First-principles data

Compound	Space group	Case	experiment	Method	Remark	Result
TaV5	C2/m	-	-	r²SCAN	-	lattice parameter a 7.430 Å; lattice constant b 4.287 Å; unit cell dimension c 5.313 Å; crystal density 8.548 g/cc; mean nearest-neighbour (NN) spacing 2.585 Å; average bond length from Ta to its 8 closest atoms 2.656 Å
Ca₅VO₆	C2/m	uniaxial strain ε = -1% along [010]	-	MACE-MPA-0 (machine-learned potential)	not the ground state	mean atomic volume 13.4 A^3/atom
PtCuZn	I4mm	-	-	HSE06	-	mean density of states in a window of roughly ±0.2 eV centred on E_F 0.193 states/eV per atom; mean Fermi speed 11.47 10⁵ m/s
Ba₂AuO₂Br	R3̄m	-	-	r2SCAN+D3(BJ)-ATM	-	static dielectric constant ε_0 8.3
β-BaHfP₂O₈	-	-	-	HSE06	-	computed band gap 6.29 eV
RaSnF₆	R3̄	P = 3 GPa	-	r²SCAN	-	frequency of the lowest Γ-point optical mode (negative values denote imaginary frequencies) 99.37 1/cm; mean electronic dielectric constant ε_∞ 2.397; orientationally averaged refractive index in the long-wavelength limit 1.548; birefringence (n_e − n_o) 0.029
NaLiBe2Sb2	P-3m1	-	-	GW (G₀W₀@HSE06)	-	computed band gap 1.64 eV
KNa₂TlBrCl₃	Pm	-3% (001) biaxial strain	-	HSE06	-	mean atomic volume 27.8 A^3/atom
SiC	P42/mnm	-	SiC (4-layer polytype, P63mc): density 3.21 g/cm³ (ceramic, sintered, mixed 4H/6H, powder with 0.6 wt% O)	r²SCAN	-	lattice parameter a 5.287 Å; unit cell dimension c 3.075 Å; crystal density 3.098 g/cc; mean nearest-neighbour (NN) spacing 1.859 Å
Ra₂ZrSnO₆	Fm3̄m	+2% (001) biaxial strain	-	r²SCAN	without LO-TO splitting	maximum zone-center phonon frequency (no LO-TO splitting) 713 1/cm
HfMoGe	Pnma	+4.5% biaxial (100) strain at constant perpendicular cell length	-	r²SCAN	-	computed band gap 0.00 eV
Mn4Al3Si	P4/mmm	-	-	SCAN+rVV10	-	net spin moment 1.00 μB/atom
CaMgSe₂	R3̄m	-	-	MGGAC	-	harmonic mean of the directional hole effective masses 0.500 m_e
Cs5CuO2Te	P4/mmm	-	-	r²SCAN	-	mean atomic volume 37.8 A^3/atom
ScInZnSe₃	Cmcm	-1% (010) biaxial strain	-	HSE06	-	computed minimum direct band gap 2.079 eV; strain energy per atom 1.368 meV atom⁻¹; average in-plane stress (σ_xx + σ_yy)/2 (tensile > 0) -0.880 GPa
HfZrNiSi3	Amm2	-	-	MACE-MPA-0 (machine-learned potential)	without LO-TO splitting	maximum zone-center phonon frequency (no LO-TO splitting) 325 1/cm